DFT results

Ta2SnGeO8 (I-4) by GGA-PBE => atomic volume 12 Å^3/atom